Simulation summary

amorphous mixed oxide of indium, gallium and zinc in the atomic proportions 4:2:3, O atom (neighbours Zn at 1.88 Å (which has 4 O), In at 2.05 Å (4 O), In at 2.17 Å (6 O); 2.76 Å from the defect) at interstitial H (charge -1; as H on metal; nearest metals In at 2.0 Å, In at 2.0 Å, In at 2.3 Å, Zn at 3.0 Å and Zn at 3.0 Å) by r2SCAN (remark: not checked against measurements; a learned potential made the glass; usually not the lowest form at this charge; includes a lasting rearrangement of the glass; without the cell's charged background, about 0.2 eV higher per unit of positive charge; with the core hole its sign may differ) => initial-state ΔBE(O 1s) vs. the O mean in the defect-free film -0.62 eV, initial-state O 1s core-level binding energy shift relative to the same atom in the defect-free structure -1.12 eV